Calculated properties

| Compound | Space group | Case | Theory | Remark | Result |
|---|---|---|---|---|---|
| bare (0001) face of Ru | - | recoil ejection of Ru from the surface, outermost Ru atom (9 Ru–Ru bonds to the surface) given a recoil energy of 8.643 eV along the outward normal, 0.76 nm² cell, 0 K, single trajectory | r2SCAN molecular dynamics | - | pull-back force on Ru at 14.32 fs 2.28 eV/Å; pull-back force on Ru at 26.45 fs 2.33 eV/Å; pull-back force on Ru at 42.33 fs 2.73 eV/Å; pull-back force on Ru at 60.51 fs 2.68 eV/Å; pull-back force on Ru at 78.39 fs 2.19 eV/Å; pull-back force on Ru at 104.54 fs 1.57 eV/Å |
| AuAl | No. 11 | Al-rich by 0.2 at.%, β = 92° | RPBE + transition-state theory with r2SCAN vibrations | the same calculation in r2SCAN missed its lab check on diffusion in compounds; a lower path may exist | Arrhenius activation energy at 300 °C of the net-transport (not tracer) diffusivity of Au (across (100)) 1.37 eV; log10 of the net-transport (not tracer) diffusivity of Au in cm²/s at 100 °C (across (100)) -20.9; log10 of the net-transport (not tracer) diffusivity of Au in cm²/s at 300 °C (across (100)) -14.5; log10 of the net-transport (not tracer) diffusivity of Au in cm²/s at 400 °C (across (100)) -12.7 |
| Pd | No. 225 | indium impurity atom on the (111) facet, stepped (557) surface, unreconstructed, close-packed {100}-faceted steps, 13.4 Å terraces, In spacing 8.2 Å along the step, referenced to substitutional In on a mid-terrace top-layer Pd site | r2SCAN+rVV10 on rescaled PBEsol geometries | not checked against measurements; run without spin, though the metal is nearly magnetic | E_site (solute replacing Pd at the step edge) 0.01 eV; substitutional site energy at a surface-layer Pd position at the step bottom 0.13 eV; site energy as a step-attached adatom (extra Pd atom referenced to the bulk) 0.29 eV; site energy as a terrace adatom (extra Pd atom referenced to the bulk) 1.08 eV |
| β-Si3N4(0001) with 6.0 NH2/nm² and 6.0 NH/nm² | - | band of the scissor of NH2 bonded to Si (3 modes per cell) at the reacting site after the step N-H* + Hf(NEtMe)4 → N-Hf(NEtMe)3* + HNEtMe, cell area 1.5 nm² | r2SCAN+rVV10 | such values missed their lab check in r2SCAN+rVV10; the product may have lower forms | harmonic wavenumber of the lowest mode in the band 1534 cm⁻¹; ω_harm (highest mode of the band) 1558 cm⁻¹ |
| SiO2 | No. 152 | α-quartz, under hydrostatic tension | r²SCAN | - | hydrostatic stress σh (tension positive) at 0.8% average linear strain 0.86 GPa; hydrostatic stress σh (tension positive) at 2% average linear strain 1.97 GPa; hydrostatic stress σh (tension positive) at 3% average linear strain 2.72 GPa; hydrostatic stress σh (tension positive) at 3.5% average linear strain 3.21 GPa; hydrostatic stress σh (tension positive) at 3.8% average linear strain 4.08 GPa |
| a-InGaZnO4 (cooling rate 270 K/ps) | - | O atom (bonded to 3 In; 2.74 Å from the defect) at an O vacancy holding two H (charge 0; as two H on metals; the missing O was bonded to 2 In, 1 Ga and 1 Zn; nearest metals Ga at 1.8 Å, In at 2.2 Å, In at 2.3 Å, Zn at 2.3 Å and In at 3.6 Å) | LAK on r2SCAN geometries | such values missed their lab check; a learned potential made the glass | ¹⁷O QCC (C_Q) -3.61 MHz |
| solution-phase reaction HF + Si(OH)3(OSiF3) → SiF4 + Si(OH)4 (solvent: water) | - | solutes in molecular (undissociated) form, 1 M in pure water, implicit solvation only | PBE0-D3(BJ)/SMD//B3LYP-D4 | checked against only a few measurements; the continuum hydrates HF too weakly | ΔG at 25 °C -11.0 kJ/mol |
| gas-phase dissociative electron attachment e⁻ + i-C4H10 → iPr⁻ + CH3 | - | parent molecule: isobutane | ωB97M-V//ωB97X-D3(BJ) | not checked against measurements | thermochemical onset at 0 K 3.98 eV |
| (010) surface of antipolar orthorhombic (Pbca) Hf0.5Zr0.5O2 | - | long axis a, bare, lowest termination found | r2SCAN+rVV10 | not checked against measurements | surface energy 2.09 J/m² |
| hydrogen adatom on a free-standing WS2 monolayer | - | coverage of 0.72 nm⁻² | RPBE-D3//r2SCAN+rVV10 | not checked against measurements | adsorption energy (negative if bound) -0.45 eV; energy of adsorption from half an isolated H2 molecule 1.84 eV |
| O vacancy near the Al2O3/cation-terminated In0.5Ga0.5As(001) interface | - | 5.8 Å into the amorphous Al2O3 from interface 2, the lower cation-terminated (001) face of In0.5Ga0.5As against Al2O3, at a site bonded to 3 Al | HSE06 | one site in one model; a nearby site is lower; a lower state of another sort isn't counted; not converged with the cell's size; a lower structure may be missing; this method missed its lab check; includes rebonding | ΔQ between the relaxed geometries of charge states +2 and 0 15.8 amu^½ Å |
| the gas-phase dissociative ionization e⁻ + WOF4(NHMe2) → WOF3(NHMe2)⁺ + F + 2 e⁻ | - | - | B2GP-PLYP-D3(BJ)//ωB97X-D3(BJ) | not checked against measurements | thermochemical onset at 0 K 12.07 eV |
| amorphous In-Ga-Zn oxide (In:Ga:Zn = 4:1:1) | - | O atom (bonded to 4 In; 3.15 Å from the defect) at an O vacancy (charge 0; the missing O was bonded to 2 In, 1 Ga and 1 Zn; nearest metals Ga at 1.3 Å, In at 2.0 Å, In at 2.4 Å, Zn at 2.5 Å and In at 3.5 Å) | LAK on r2SCAN geometries | such values missed their lab check; a learned potential made the glass | ¹⁷O QCC (C_Q) -2.28 MHz |
| polar orthorhombic (Pca21) ZrO2 with Sc on 9.38% of the cation sites and V on 9.38% of the cation sites | - | stress-free, one quasi-random Zr26Sc3V3O64 cell | HSE06 | not checked against measurements | isotropic aggregate bulk modulus, (KV + KR)/2 171 GPa; modulus of rigidity (Hill average) 65 GPa |
| Ir(111) slab with a p(2×2) array of O adatoms in threefold fcc positions (¼ monolayer) | - | surface Ir atom (bonded to 9 Ir, and to N of the adsorbate; 1.2 Å below the adsorbate-free surface's top heavy atom) beside intact adsorbed N2O, surface coverage 0.98 nm⁻² | RPBE ΔSCF on r2SCAN+rVV10 geometries | at best metastable, as a reacted form is lower | iridium 4f7/2 electron binding energy below the Fermi level after calibration against a single experimental peak 60.64 eV; Ir 4f7/2 CLS relative to the substrate component -0.16 eV |
| alpha-Al2O3 | - | zinc substituting for aluminum (ZnAl), charge 0, spin 1/2, about C1 symmetry, nucleus: Al with 6 O at 1.85 to 1.96 Å, 1.89 Å from the atom with the most spin | PBEsol on HSE06 geometries | not a gapped ground state in this method; the isotropic part lacks core polarization | isotropic ²⁷Al HFCC -7.61 MHz; ²⁷Al dipolar hyperfine coupling b (A∥ = a_iso + 2b) 0.31 MHz |